Calculated properties

ordered Sr0.5Ca0.5AuSn in P-3m1, No. 164; DFT-PBEsol; cell length a: 4.781 Å; c: 7.478 Å
Au3Sn2Bi in P21/m, (100) surface, 14.4 Å film; r2SCAN+SOC (remark: doubtful); density of electronic states g(E) within roughly 0.2 eV on either side of the Fermi level: 0.395 states/eV per atom